Computed values

| Compound | Symmetry | System | Functional | Remark | Formation energy E_f of the defect with charge +2 for a Fermi level at the top of the valence band [eV] | Formation energy E_f of the defect with charge +1 for a Fermi level at the top of the valence band [eV] | Formation energy E_f of the defect with charge 0 for a Fermi level at the top of the valence band [eV] |
|---|---|---|---|---|---|---|---|
| ordered Mg0.2Zn0.8O | P3m1 | Mg_i, in the growth limit that most favours this defect | r2SCAN with HSE06 band edges | further charges may be stable | -1.58 | 0.92 | 3.59 |